Computed values

Compound; Space group; Case; Theory; Remark; Result
Sn2TeS2; Ama2; -; r2SCAN+rVV10; -; ΔEf -0.28 eV per atom
tetragonal CuMg2GaSe4; I-42m, tetragonal; -; r²SCAN; -; "density ρ 4.30 g cm⁻³; energy above the lowest-energy combination of other phases 30 meV per atom; cohesive energy 3.53 eV per atom"
Sc2BiP; R-3m; -; r²SCAN; -; ΔEf -1.23 eV per atom
orthorhombic CaCu3Zn2; Cmmm, orthorhombic; -; r²SCAN; -; V/N 15.6 Å³ per atom
orthorhombic SrPtZn(201) surface; Pnma, orthorhombic; -; LDA; -; surface energy γ 0.98 J m⁻²
monoclinic V5S8; C2/m, monoclinic; -; r²SCAN; -; "G 51 GPa; Young's modulus of elasticity 124 GPa"
trigonal SrCrReO6; P312, trigonal; -; r²SCAN; -; "phonon mean-free-path at a normalised accumulated thermal conductivity of 0.5 at 300 K (Peierls–Boltzmann equation, r²SCAN) 22.1 nm; 4-phonon to total scattering rate ratio for heat-carrying modes (phonon BTE, r2SCAN, 300 K) 6.4 %"
Ca4HfN4; P-1; (01-1) surface; r²SCAN; -; surface energy γ 1.07 J m⁻²
Sr2MnSbO6; I4/m; -; Meep, on r2SCAN+U with the gap of HSE06; -; "wire-grid polarizer extinction ratio at 365 nm 3.9 dB; pass-axis transmittance of the wire grid at 365 nm 81 %"
rhombohedral Bi2Se2S; R-3m, rhombohedral; -; r2SCAN+D4; -; κL along the highest-κ direction at 300 K (r2SCAN, BTE) 2.94 W/m-K
orthorhombic Sc5Sb4Se; Immm, orthorhombic; -; r2SCAN+rVV10; -; V/N 24.2 Å³ per atom
stannite Cu2CdSiTe4; I-42m; -; HSE; -; calculated VBM–CBM gap 1.29 eV
tetragonal ordered BeTe0.6Se0.4(100) surface; I-4m2, tetragonal; -; r2SCAN+rVV10; -; surface energy γ 0.58 J m⁻²
tetragonal AgCuCdSiSe4; I-4, tetragonal; -; DD-r2SCANH with spin-orbit coupling; -; offset of the lowest direct gap above the band gap computed with DD-r²SCANH 0.00 eV
orthorhombic KNd(CO3)2(102) surface; Pmn21, orthorhombic; -; r2SCAN+rVV10; -; surface energy γ 0.63 J m⁻²
orthorhombic Sc12MgCo5; Immm, orthorhombic; -; r²SCAN; the magnetic order is undecided; "largest local moment 1.33 μB; saturation magnetization 0.00 T; Fermi-level spin polarization magnitude 0.00 %; magnetic energy difference ΔE = E_other − EFM (lowest-energy other order) -2 meV per magnetic atom"